First-principles data

| formula | space group | functional | E_f [eV per atom] |
|---|---|---|---|
| Pb2CdO2I2 | C2/m | DFT-LDA | -1.16 |
| GeSi2C2Sn | No. 119 | HSE06 hybrid DFT | 0.48 |
| Al6P2As3Sb | No. 156 | MS1 | -0.56 |
| Ta2CoIr3 | No. 166 | r2SCAN meta-GGA | -0.27 |